Calculated properties

ZrLi<sub>4</sub>S<sub>3</sub>O in Cmc2<sub>1</sub>, [100] axis strained uniaxially by -1.6% | PBE | directionally averaged hole effective mass (harmonic mean) 1.259 m₀ | E<sub>strain</sub> 0.786 meV per atom | uniaxial stress (tension positive) -0.815 GPa
Ga<sub>2</sub>Al<sub>2</sub>SiO<sub>8</sub> in C2/m | PBE | directionally averaged hole effective mass (harmonic mean) 3.158 m₀
MoWSSe<sub>3</sub> in P3m1, (0001) in-plane biaxial strain of +3%, no out-of-plane cell relaxation | GFN1-xTB (tight binding) (remark: doubtful: the gap is so narrow that the bands may be inverted) | directionally averaged hole effective mass (harmonic mean) 0.773 m₀
AlGaAsSb in R3m | PBE (remark: doubtful: the gap is so narrow that the bands may be inverted) | directionally averaged hole effective mass (harmonic mean) 0.079 m₀
PbFCl-type ZrOS, [110] axis strained uniaxially by +1% | r2SCAN | directionally averaged hole effective mass (harmonic mean) 0.485 m₀ | E<sub>strain</sub> 1.052 meV per atom | uniaxial stress (tension positive) 2.521 GPa
Sn<sub>4</sub>S<sub>5</sub>Se<sub>3</sub> in Cm, under biaxial strain of -0.5% in the (001) plane | PBE (remark: doubtful) | directionally averaged hole effective mass (harmonic mean) 0.703 m₀
cubic TiPbO<sub>3</sub> in Pm-3m | PBE | directionally averaged hole effective mass (harmonic mean) 0.441 m₀
AlGa<sub>2</sub>N<sub>3</sub> in P3m1, under biaxial strain of +1.5% in the (0001) plane | PBEsol | directionally averaged hole effective mass (harmonic mean) 0.542 m₀ | E<sub>strain</sub> 6.467 meV per atom | average in-plane stress (σ<sub>xx</sub> + σ<sub>yy</sub>)/2 (tensile > 0) 6.224 GPa
SnZrCa<sub>2</sub>O<sub>6</sub> in P4/mmm | AM05 (remark: doubtful) | directionally averaged hole effective mass (harmonic mean) 1.186 m₀
InScY<sub>2</sub>N<sub>4</sub> in Pmmm, under +6.75% shear between [100] and [010] | PBE | directionally averaged hole effective mass (harmonic mean) 0.323 m₀ | E<sub>strain</sub> 24.16 meV per atom | tangential stress 8.408 GPa
Zn<sub>3</sub>HgCdTe<sub>5</sub> in Cc | PBEsol | directionally averaged hole effective mass (harmonic mean) 0.129 m₀ | configurational energy relative to the ordered Cm structure containing 33% unlike pairs 0.062 meV per atom
CdPb<sub>2</sub>As<sub>2</sub> in Cmc2<sub>1</sub> | PBE | directionally averaged hole effective mass (harmonic mean) 0.259 m₀
VTaO<sub>5</sub> in Pm | PBE | directionally averaged hole effective mass (harmonic mean) 2.172 m₀
BiLi<sub>2</sub>AsCl<sub>12</sub> in P-1 | r2SCAN+SOC (remark: doubtful) | directionally averaged hole effective mass (harmonic mean) 5.633 m₀
InK<sub>2</sub>BO<sub>4</sub> in F-43m | PBEsol (remark: doubtful) | directionally averaged hole effective mass (harmonic mean) 3.575 m₀
HgMg4Te5 in I-4 | PBE | directionally averaged hole effective mass (harmonic mean) 0.360 m₀
Al<sub>4</sub>PAs<sub>2</sub>Sb in Amm2 | PBE | directionally averaged hole effective mass (harmonic mean) 0.230 m₀
HgGe<sub>2</sub>Br<sub>6</sub> in P-3m1 | vdW-DF (remark: doubtful) | directionally averaged hole effective mass (harmonic mean) 1.809 m₀
GeSi<sub>9</sub> in Cm, [010] axis strained uniaxially by +2% | GFN1-xTB (tight binding) | directionally averaged hole effective mass (harmonic mean) 0.286 m₀ | E<sub>strain</sub> 3.231 meV per atom | uniaxial stress (tension positive) 2.301 GPa
Mg2Cd2SeTe3 in Amm2 | PBE | directionally averaged hole effective mass (harmonic mean) 0.282 m₀ | Voigt–Reuss–Hill shear modulus 13.37 GPa | modulus of elasticity (Hill average) 35.74 GPa
Al<sub>2</sub>PAs in R3m | PBE+D3 | directionally averaged hole effective mass (harmonic mean) 0.286 m₀
ZnMg<sub>3</sub>Cd<sub>4</sub>Te<sub>8</sub> in I-4m2, at a pressure of 1 GPa | mBJ | directionally averaged hole effective mass (harmonic mean) 0.385 m₀
PtTlCsCl<sub>3</sub>Br<sub>3</sub> in R3m | PBE (remark: doubtful) | directionally averaged hole effective mass (harmonic mean) 2.074 m₀
Ni<sub>2</sub>Cl<sub>3</sub>Br in C2/m, (001) in-plane biaxial strain of +3%, no out-of-plane cell relaxation | rev-vdW-DF2 | directionally averaged hole effective mass (harmonic mean) 1.191 m₀ | largest atomic spin magnetic moment 1.436 Bohr magnetons | E<sub>strain</sub> 11.74 meV per atom | average in-plane stress (σ<sub>xx</sub> + σ<sub>yy</sub>)/2 (tensile > 0) 3.207 GPa
TiCa<sub>2</sub>SiO<sub>6</sub> in P4/mmm | LAK (remark: doubtful) | directionally averaged hole effective mass (harmonic mean) 1.142 m₀
Ga<sub>2</sub>B<sub>2</sub>N<sub>3</sub>As in Pmm2 | optB88-vdW | directionally averaged hole effective mass (harmonic mean) 1.523 m₀
KInS2 in R-3m, +1.5% biaxial strain in the (0001) plane | PBEsol | directionally averaged hole effective mass (harmonic mean) 0.663 m₀ | E<sub>strain</sub> 3.270 meV per atom | average in-plane stress (σ<sub>xx</sub> + σ<sub>yy</sub>)/2 (tensile > 0) 1.500 GPa
Sn<sub>5</sub>MgO<sub>6</sub> in P4mm, under biaxial strain of +2.4% in the (001) plane | revPBE+D3 | directionally averaged hole effective mass (harmonic mean) 1.643 m₀
Bi<sub>2</sub>LiNaO<sub>6</sub> in R3 | WC (remark: doubtful) | directionally averaged hole effective mass (harmonic mean) 4.934 m₀
GeO in Pmn2<sub>1</sub> | MS2 | directionally averaged hole effective mass (harmonic mean) 0.500 m₀
Au<sub>3</sub>CsS<sub>2</sub> in P-3m1 | PBEsol | directionally averaged hole effective mass (harmonic mean) 0.427 m₀ | Voigt–Reuss–Hill shear modulus 5.56 GPa | modulus of elasticity (Hill average) 14.44 GPa | C<sub>11</sub> 24.97 GPa | C<sub>12</sub> 11.84 GPa
Sc2BaSnO6 in R3 | r2SCAN (remark: doubtful) | directionally averaged hole effective mass (harmonic mean) 2.340 m₀